First-principles data

compound, space group, system, functional, remark, result
wurtzite AlN, "P63mc, No. 186", "Ni_Al, charge state -1, 2 unpaired electrons", PBEsol (partly with r2SCAN force constants) + T-matrix, "not checked against measurements; the defect's scattering is probably a little low; a charged defect's resonance can depend on the cell's size; leaves out scattering by the defect's spin or reorientation; from a small supercell, whose images affect the defect strongly; sensitive to a small gap between the defect's levels", "lowest-lying phonon scattering resonance frequency, phase-shift derived, sharp or broad 3.6 THz"
Sn_i in a-SiBCN:H (8% H), -, "total cell charge +4, mean over cells of the lowest-energy site", r²SCAN, this method missed its lab check; the glass is a bond-switching model; the guest binds to a flaw of the glass in some cells, shortest interatomic distance from Sn 2.26 Å
monoclinic HfO2, "P21/c, No. 14", "W_Hf–La_Hf center, ground-state configuration in each charge state", r²SCAN, not checked against measurements, (0/-) thermodynamic transition level above the valence band edge 3.05 eV; pressure coefficient of the (0/-1) transition level relative to the valence band maximum 26 meV/GPa; pressure coefficient of the depth of the (0/-1) charge transition level below the conduction band edge -20 meV/GPa
amorphous In-Ga-Zn-O (In:Ga:Zn = 1:3:6), -, "O atom (neighbours Ga at 1.86 Å (which has 4 O), Zn at 1.99 Å (4 O), Zn at 2.02 Å (3 O), Zn at 2.03 Å (5 O); 2.54 Å from the defect) at an O vacancy holding one H (charge +1; as H on metal; the missing O was bonded to 1 In, 1 Ga and 2 Zn; nearest metals Zn at 1.9 Å, Zn at 2.0 Å, Ga at 2.4 Å, In at 2.4 Å and Zn at 2.9 Å)", LAK ΔSCF on r2SCAN geometries, "not checked against measurements; a learned potential made the glass; without the cell's charged background, about 0.2 eV higher per unit of positive charge", "O 1s chemical shift in binding energy, referenced to the average of all O sites in the defect-free film 0.71 eV"